Simulation summary

* RuAl(110) with 4.0 F per square nanometre adsorbed on its terrace, etch step *RuF4 + *F → RuF5(g) (the Ru is an adatom, and takes F from the terrace), 1.00 nm² cell: rev-vdW-DF2//r2SCAN+rVV10 (remark: not checked against measurements; its electronic state is in doubt; r2SCAN+rVV10's magnetism here may be an artefact) reaction energy (to the adsorbed product in its lowest form found) 1.46 eV
* fluorinated m-HfO2(-111), F areal density 18.3 × 10¹⁴ cm⁻², etch step *HfF4 + *O + HF(g) + HF(g) → *HfF4-F + *O-H + HF(g) (HF splitting its H-F bond over HfF4 and O, with a second HF as the proton's relay), at a site where one Hf atom starts bonded to O at 1.96, O at 1.98, O at 2.22, F at 2.01, F at 2.05, F at 2.14, F at 2.34 Å, 1.31 nm² cell: rev-vdW-DF2//r2SCAN+rVV10 (remark: not checked against measurements; the product is barely a minimum; the surface is metastable, as it has a lower form) reaction energy (from the separated reactants to the adsorbed products, before desorption) 0.25 eV
* elementary step SiH2I2* → SiHI2* + H* over Ni/Si-terminated NiSi(111) with 7.8 Ni adatoms per nm², 1.16 nm² cell: r2SCAN+rVV10//rev-vdW-DF2 (remark: not checked against measurements; the surface itself rearranges; an adsorbate has partly split; an adsorbed state may be short-lived; it may split as it lands) reaction energy (each species adsorbed separately) 0.21 eV
* cleavage of CH3CH2CH2N(CH3)CH3* into CH3CHCH2N(CH3)CH3* and H* on the Al/Cu-terminated (101) surface of θ-phase CuAl2: r2SCAN+rVV10//rev-vdW-DF2 (remark: not checked against measurements) reaction energy (each species adsorbed separately) 0.38 eV
* the reaction Ir(CH2CHCHCH2)(Cp)* + O* → Ir(cyclo[CCHCHCHCH])(CH2CHCHCH2)* + OH* on Ir(100): optB88-vdW//rev-vdW-DF2 (remark: this method puts whole depositions too far uphill; an adsorbate's ring lies on the surface, and has nearly left its metal) reaction energy (each species adsorbed separately) -4.16 eV
* surface reaction SiHCl(ads) → SiCl(ads) + H(ads) on Co/Si-terminated CoSi(100) with 13.7 Si adatoms per nm², 1.17 nm² cell: RPBE//rev-vdW-DF2 (remark: not checked against measurements; the surface itself rearranges) reaction energy (each species adsorbed separately) -0.74 eV
* reaction I2* → 2 I* on Si-terminated MnP-type RhSi(011) (axes b < a < c) precovered with 8.8 Cl per nm², 1.58 nm² cell: RPBE//rev-vdW-DF2 (remark: not checked against measurements) reaction energy (each species adsorbed separately) -0.61 eV
* the reaction C2H4* → 2 CH2* on Co/Si-terminated CoSi2(110): r2SCAN+rVV10//rev-vdW-DF2 (remark: not checked against measurements) reaction energy (each species adsorbed separately) -0.33 eV
* Ge(100)-(2×1), with one H on each dimer atom, etch step (*Ge)GeCl3 → *GeCl + GeCl2(g) (GeCl2 leaving; once the site has reacted with 2 HCl), 1.28 nm² cell: RPBE//r2SCAN+rVV10 (remark: not checked against measurements; may include the relief of strain in an etched pit) reaction energy (to the adsorbed products, before desorption) -0.02 eV
* Ru(10-10) with a terrace Br coverage of 1.1 nm⁻², etch step *RuBr + *Br → RuBr2(g) (the Ru is an adatom, and takes Br from the terrace), 0.92 nm² cell: rev-vdW-DF2//r2SCAN+rVV10 (remark: not checked against measurements; a structure isn't fully relaxed; its electronic state is in doubt; r2SCAN+rVV10's magnetism here may be an artefact) reaction energy (to the adsorbed products, before desorption) -0.02 eV
* cleavage of CH3O* into HCHO* + H* on a D0₂₃ ZrAl3(110) slab terminated by Al: RPBE//rev-vdW-DF2 (remark: not checked against measurements) reaction energy (each species adsorbed separately) 0.85 eV
* the reaction NiO(iPr-dad)* → NiO* + iPr-dad* on Ni(111), iPr-dad: 1,4-diisopropyl-1,4-diazabutadiene: r2SCAN+rVV10//rev-vdW-DF2 (remark: this method puts whole depositions too far uphill; its magnetic state may differ from rev-vdW-DF2's) reaction energy (each species adsorbed separately) 0.71 eV
* hydroxylated rutile SnO2(110), with 4.7 terminal OH and 4.7 bridging OH per nm², reaction O-H* + Ti(NMe2)4 → O-Ti(NMe2)3* + HNMe2 (first ligand exchange), 1.29 nm² cell: rev-vdW-DF2//r2SCAN+rVV10 (remark: not checked against measurements; sensitive to the slab's thickness) reaction energy (from the separated reactants to the separated products) -0.80 eV, reaction energy (from the separated reactants to the adsorbed products, before desorption) -1.43 eV, desorption energy of the gaseous product 0.62 eV
* amorphous Si2N2O with 1.7 NH2, 3.4 OH and 3.4 NH per nm², etch step (*NH)(*O)Si(OH)2 + H2O(g) → (*NH)Si(OH)3 + *OH (H2O breaking the Si-O back bond; once the site has reacted with 1 H2O), at the Si that starts bonded to O at 1.62, O at 1.63, O at 1.66 and N at 1.71 Å, whose 1.66 Å bond breaks, 1.18 nm² cell: r2SCAN+rVV10 (remark: not checked against measurements; its edge-sharing tetrahedra may be unusually reactive; one patch of a glass that a learned potential made; one site of one small amorphous model; the surface is metastable, as it has a lower form) reaction energy (from the separated reactants to the product) 0.12 eV
* α-AlF3(01-12) at its fivefold-coordinated site, ligand transfer F* + SOCl2 → Cl* + SOFCl, which hands Cl to a top Al atom (originally bonded to 5 F), 1.92 nm² cell: rev-vdW-DF2//r2SCAN+rVV10 (remark: not checked against measurements; the ligand ends on another atom) reaction energy (from the separated reactants to the separated products) 0.36 eV, desorption energy of the gaseous product 0.29 eV
* decomposition of RhCl2* to RhCl* + Cl* over Al/Rh-terminated RhAl(110) in the presence of coadsorbed Al(CH3) (6.9 nm⁻²), 1.01 nm² cell: RPBE//rev-vdW-DF2 (remark: this method puts whole depositions too far uphill; an adsorbed state may be short-lived; only a state on top of the layer, and a chemisorbed one may have been missed; the layer rearranges into a higher form than its reference, and a lower one may exist) reaction energy (each species adsorbed separately) -3.84 eV